amorphous SiO2 with 4.1 Si-CH3 per nm², (dimethylamino)trimethylsilane adsorbed, 1.45 nm² cell; transition-state theory on optB88-vdW//r2SCAN+rVV10 (remark: not checked against measurements; one patch of a glass that a learned potential made; the slab may have a lower form); Arrhenius activation energy of molecular desorption at 250 °C: 0.74 eV; log10 of the molecular desorption rate constant in s⁻¹ at 150 °C: 8.3; log10 of the molecular desorption rate constant in s⁻¹ at 250 °C: 10.0; log10 of the molecular desorption rate constant in s⁻¹ at 350 °C: 11.2; log10 of the molecular desorption rate constant in s⁻¹ at 450 °C: 12.0